tetragonal Ba$_{4}$Ga$_{4}$SnSe$_{12}$ (No. 114), on the r2SCAN+rVV10 structure / hybrid DFT (HSE06) / calculated smallest direct gap: 2.43 eV [measured: band gap = 2.16 eV (tetragonal)]